Simulation summary

Ru(PF2)(PF3)2(a) → Ru(PF3)2(a) + PF2(a) on the ruthenium (0001) surface / harmonic transition-state theory on r2SCAN+rVV10//rev-vdW-DF2 (remark: the same calculation in rev-vdW-DF2 missed its lab check on barriers) / log₁₀ of the forward rate constant kf (s⁻¹) at 200 °C: 5.8 / log₁₀ of the forward rate constant kf (s⁻¹) at 300 °C: 6.9 / log₁₀ of the forward rate constant kf (s⁻¹) at 400 °C: 7.7 / lg(k_rev/s⁻¹) at 300 °C, site-normalised, unit coverages: 7.4
the reaction CHCHCHCHC* + O* → CCHCHCHC* + OH* on Rh(111) / harmonic transition-state theory on RPBE//rev-vdW-DF2 / common logarithm of the rate constant of the forward reaction in s⁻¹ per site, at 200 °C and unit coverages: 0.3 / common logarithm of the rate constant of the forward reaction in s⁻¹ per site, at 300 °C and unit coverages: 2.7 / common logarithm of the rate constant of the forward reaction in s⁻¹ per site, at 400 °C and unit coverages: 4.4 / lg(k_rev/s⁻¹) at 300 °C, site-normalised, unit coverages: 1.8